Computed values

crystal & case & functional & remark & mean energy of the majority-spin In s level in the conduction band (above the valence band edge) [eV] & bottom of the majority-spin In s level in the conduction band (above the valence band edge) [eV] & top of the majority-spin In s level in the conduction band (above the valence band edge) [eV] & filling of the majority-spin In s level in the conduction band [%] & share on In of the majority-spin In s level in the conduction band [%] \\
\hline
CdTe (F-43m) at a substitutional In doping level of 9.0×10²⁰ cm⁻³ (Cd-site dopant fraction x = 6.25%) & periodic doping, neutral charge state, lattice vectors held at pristine r2SCAN+rVV10 values, SOC off & HSE06 on r2SCAN geometries & not checked against measurements; its carriers are neither clearly free nor bound & 1.73 & 1.61 & 1.78 & 100 & 32 \\